Within r2SCAN + SOC, Cu1 Li2 Na1 S2 (No. 72) is found to have a valence-band spin splitting of 0.00 meV, an α (VB spin splitting) of 0.00 eV Å, a conduction-band spin splitting Δc of 0.00 meV and a k-linear conduction-band spin-splitting coefficient of 0.00 eV Å.
Au1 Ba1 La1 S2 Se1 (No. 63) was studied in r2SCAN+rVV10, where its theoretical Eg^dir equals 2.05 eV and its theoretical SOC-corrected band gap equals 1.94 eV.